Within r2SCAN, La2NiCu [Amm2] is found to have a ΔE_f of -0.22 eV per atom.